Calculated properties

| Compound | Symmetry | Method | Computed min. direct gap [eV] |
|---|---|---|---|
| orthorhombic GdScO3 (gadolinium scandium oxide) | Pnma | r²SCAN | 4.62 |
| monoclinic CoS4ScV | Cm | r2SCAN+rVV10 | 0.72 |
| monoclinic Bi2O6Ru | C2/c | HSE | 1.86 |
| triclinic Ca3GaLaSb4 | P-1 | r²SCAN | 0.40 |
| Cu2ZnFeAl3Te8 | P-421m | HSE | 1.22 |
| rhombohedral Sc2Te3 (scandium sesquitelluride) | R-3c | HSE | 1.11 |
| orthorhombic Cs4F10Mg3 | Cmce | HSE | 8.57 |
| tetragonal CrO5V | P4/n | r2SCAN+U | 0.82 |